First-principles data

compound, space group, case, theory, bond length d of the most stretched W–W pair at a tensile strain of 12.5% [Å], bond length d of the most stretched W–W pair at a tensile strain of 15% [Å]
W, Im-3m, "ordered alloy with La on 1 of 16 W sites, neutral W15La cell of symmetry Pm-3m, in tension along [100], other stresses relaxed", r2SCAN, 3.797, 3.943